[DFT (LDA)] ordered Zn0.25Hg0.75S in P-43m (remark: doubtful: it includes the strain energy of another functional's geometry): enthalpy of mixing ΔH_mix from the F-43m end members ZnS and HgS = 11.92 meV per atom